First-principles data

With HISS, we obtain for V_O near the a-SiO2/a-InGaZnO4 interface, model 2 (2.3 Å from interface 1 in a-InGaZnO4, coordinated by 1 Ga, 1 In and 1 Zn) (remark: one site in one model; one charge is only metastable; the defect moves or rebonds away from this site; not converged with the cell's size; an unsure charge correction; a lower structure may be missing; the same calculation in HSE06 missed its lab check) a thermodynamic charge-state transition energy (+2/+1) measured from the valence band top of amorphous InGaZnO4 of 5.55 eV.